Computed values

[LAK on r2SCAN geometries] a-InGaZnO4 (cooling rate 270 K/ps), O atom (bonded to 2 In and 1 Ga; to 2 In, 1 Ga and 1 Zn without the defect; 3.05 Å from the defect) at interstitial H (charge -1; as a hydroxyl; nearest metals Zn at 2.5 Å, Ga at 2.8 Å, In at 2.9 Å, Zn at 3.0 Å and Ga at 3.1 Å) (remark: such values missed their lab check; a learned potential made the glass; metals trap two of the electrons, and in HSE06 such forms are almost never as stable as charge +1; includes a lasting rearrangement of the glass): ¹⁷O quadrupolar coupling constant C_Q = -3.51 MHz